DFT results

According to transition-state theory on rev-vdW-DF2//r2SCAN+rVV10, the reaction O-H* + MoCl5 → O-MoCl4* + HCl at a full inhibitor layer of (dimethylamino)trimethylsilane (bound by SiMe3(NMe2) + H* → SiC3H9* + C2H7N; 2.5 per nm²) on a-HfO2 (6.7 OH/nm²) (1.19 nm² supercell, gas pressure 10 Pa) (remark: not checked against measurements; a product has no bond to the surface, and might desorb; a surface atom is drawn up, over an unknown barrier; from a constrained structure, not a true saddle; one patch of a glass that a learned potential made; the separated products may be too high; with estimated vibrations) has a log10 of the net rate per site in s⁻¹, ignoring competing reactions (250 °C) of -3.4, a log10 of the net rate per site in s⁻¹, ignoring competing reactions (400 °C) of -3.1 and a log10 of the net rate per site in s⁻¹, ignoring competing reactions (550 °C) of -2.9. At the transition-state theory on r2SCAN+rVV10 level, the reaction [C5H7O2]* + Mo(cht)(CO)3 → [C5H7O2]Mo(cht)(CO)2* + CO (Mo(cht)(CO)3 = tricarbonyl(cycloheptatriene)molybdenum) at a full inhibitor layer of acetylacetone (enol) (bound by Hacac + NH2* → C5H7O2* + NH3; 3.4 per nm²) on a-Si3N4 surface bearing 4.3 NH2 groups and 4.3 NH groups per nm² (1.16 nm² supercell, gas pressure 10 Pa) (remark: not checked against measurements; an unconfirmed saddle; its edge-sharing tetrahedra may be unusually reactive; one patch of a glass that a learned potential made; the slab has a lower form; with estimated vibrations) shows a log10 of the net rate per site in s⁻¹, ignoring competing reactions (150 °C) of -10.2, a log10 of the net rate per site in s⁻¹, ignoring competing reactions (250 °C) of -8.4 and a log10 of the net rate per site in s⁻¹, ignoring competing reactions (350 °C) of -7.2. At the transition-state theory on rev-vdW-DF2//r2SCAN+rVV10 level, the reaction Ru(PhEt)(Et-chd) → Ru(PhEt)* + Et-chd (Ru(PhEt)(Et-chd) = (1-ethyl-1,4-cyclohexadiene)(ethylbenzene)ruthenium) at a full inhibitor layer of acetic acid (bound by AcOH + OH* → C2H3O2* + H2O; 3.4 per nm²) on a-SiO2 (4.1 OH/nm²) (1.45 nm² supercell, gas pressure 10 Pa) (remark: not checked against measurements; from a constrained structure, not a true saddle; one patch of a glass that a learned potential made; the constraint may raise the top; the slab has a lower form; the true top may be higher; with estimated vibrations) shows a log10 of the net rate per site in s⁻¹, ignoring competing reactions (150 °C) of -32.6, a log10 of the net rate per site in s⁻¹, ignoring competing reactions (250 °C) of -26.8 and a log10 of the net rate per site in s⁻¹, ignoring competing reactions (350 °C) of -22.8. According to transition-state theory on optB88-vdW//r2SCAN+rVV10, the reaction RuCp2 → C10H9Ru* + H* (by C-H scission, with the H going to the surface's N; RuCp2 = bis(cyclopentadienyl)ruthenium) at a full inhibitor layer of trimethoxy(propyl)silane (bound by Si(nPr)(OMe)3 → SiC5H13O2* + CH3O*; 1.7 per nm²) on bare (100) face of TiN (1.78 nm² supercell, gas pressure 10 Pa) (remark: not checked against measurements; the product can fall back, so it assumes a further step that takes 1 s; with estimated vibrations) has a log10 of the net rate per site in s⁻¹, ignoring competing reactions (150 °C) of -26.8, a log10 of the net rate per site in s⁻¹, ignoring competing reactions (250 °C) of -24.0 and a log10 of the net rate per site in s⁻¹, ignoring competing reactions (350 °C) of -22.1. At the transition-state theory on r2SCAN+rVV10 level, the reaction Mo(CO)6 → Mo(CO)5* + CO* at a full inhibitor layer of 1-octanethiol (bound by OctSH → C8H17S* + ½ H2; 5.9 per nm²) on bare (110) face of molybdenum (1.54 nm² supercell, gas pressure 10 Pa) (remark: not checked against measurements; from a constrained structure, not a true saddle; the final products' energy is unknown; the inhibitors move aside, over an unknown barrier; the top may be a constrained point on the way into the layer; with estimated vibrations) shows a log10 of the net rate per site in s⁻¹, ignoring competing reactions (150 °C) of -72.6, a log10 of the net rate per site in s⁻¹, ignoring competing reactions (250 °C) of -58.8 and a log10 of the net rate per site in s⁻¹, ignoring competing reactions (350 °C) of -49.4. According to transition-state theory on rev-vdW-DF2//r2SCAN+rVV10, the reaction MoCl5 → MoCl4* + Cl* at a full inhibitor layer of acetic acid (bound by AcOH → C2H3O2* + ½ H2; 7.4 per nm²) on bare (110) face of tungsten (1.48 nm² supercell, gas pressure 10 Pa) (remark: not checked against measurements; each molecule is taken to wait as the bound ion; from a constrained structure, not a true saddle; the adsorbed precursor is ionized, so this holds only at about one per cell; the final products' energy is unknown; the inhibitors move aside, over an unknown barrier; with estimated vibrations) has a log10 of the net rate per site in s⁻¹, ignoring competing reactions (250 °C) of -29.7, a log10 of the net rate per site in s⁻¹, ignoring competing reactions (400 °C) of -23.3 and a log10 of the net rate per site in s⁻¹, ignoring competing reactions (550 °C) of -19.3. At the transition-state theory on rev-vdW-DF2//r2SCAN+rVV10 level, the reaction Ru(EtCp)2 → C14H17Ru* + H* (by C-H scission; Ru(EtCp)2 = bis(ethylcyclopentadienyl)ruthenium) at a full inhibitor layer of butylphosphonic acid (bound by BuPO3H2 → PC4H10O3* + ½ H2; 5.7 per nm²), less one molecule per cell, on bare Ru(0001) (1.57 nm² cell, gas at 10 Pa) (remark: not checked against measurements; assumes that the H is carried off; the reference layer relaxed to a lower form; with estimated vibrations) shows a log10 of the net rate per site in s⁻¹, ignoring competing reactions (150 °C) of -18.1, a log10 of the net rate per site in s⁻¹, ignoring competing reactions (250 °C) of -15.0 and a log10 of the net rate per site in s⁻¹, ignoring competing reactions (350 °C) of -13.0. At the transition-state theory on HSE06-D3(BJ)//r2SCAN+rVV10 level, the reaction O-[C4H12NSi]* + Mo(NtBu)2(NMe2)2 → O-Mo(NtBu)2(NMe2)* + [C4H12NSi]NMe2 (Mo(NtBu)2(NMe2)2 = bis(tert-butylimido)bis(dimethylamido)molybdenum) at a full inhibitor layer of bis(dimethylamino)dimethylsilane (bound by SiMe2(NMe2)2 + H* → SiC4H12N* + C2H7N; 1.8 per nm²) on a-Al2O3 (7.2 OH/nm²) (1.11 nm² supercell, gas pressure 10 Pa) (remark: not checked against measurements; a higher saddle may lie on the way; an unconfirmed saddle; crowded by its periodic images; one patch of a glass that a learned potential made; the separated products may be too high; the slab has a lower form; with estimated vibrations) shows a log10 of the net rate per site in s⁻¹, ignoring competing reactions (150 °C) of -42.1, a log10 of the net rate per site in s⁻¹, ignoring competing reactions (250 °C) of -35.3 and a log10 of the net rate per site in s⁻¹, ignoring competing reactions (350 °C) of -30.7. According to transition-state theory on optB88-vdW//r2SCAN+rVV10, the reaction Ru(EtCp)2 → C14H17Ru* + H* (by C-H scission; Ru(EtCp)2 = bis(ethylcyclopentadienyl)ruthenium) at a full inhibitor layer of 3-hexyne (bound by hexyne → C6H9* + ½ H2; 2.7 per nm²) on bare (111) face of copper (1.48 nm² supercell, gas pressure 10 Pa) (remark: not checked against measurements; an unconfirmed saddle; assumes that the H is carried off; the inhibitors move aside, over an unknown barrier; with estimated vibrations) has a log10 of the net rate per site in s⁻¹, ignoring competing reactions (150 °C) of -11.9, a log10 of the net rate per site in s⁻¹, ignoring competing reactions (250 °C) of -9.8 and a log10 of the net rate per site in s⁻¹, ignoring competing reactions (350 °C) of -8.3. At the transition-state theory on optB88-vdW//r2SCAN+rVV10 level, the reaction MoCp2H2 → MoH(C5H5)2* + H* (MoCp2H2 = bis(cyclopentadienyl)dihydridomolybdenum) on Cu2O(100) with 5.6 bridging OH per nm² (a model of copper's native oxide) (1.43 nm² cell, gas at 10 Pa) (remark: r2SCAN+rVV10 missed its lab check on sticking probabilities; a lower path may exist; the product can fall back, so it assumes a further step that takes 1 s) shows a log10 of the net rate per site in s⁻¹, ignoring competing reactions (150 °C) of -9.0, a log10 of the net rate per site in s⁻¹, ignoring competing reactions (250 °C) of -7.4, a log10 of the net rate per site in s⁻¹, ignoring competing reactions (350 °C) of -7.3 and a log10 of the net rate per site in s⁻¹, ignoring competing reactions (450 °C) of -8.1.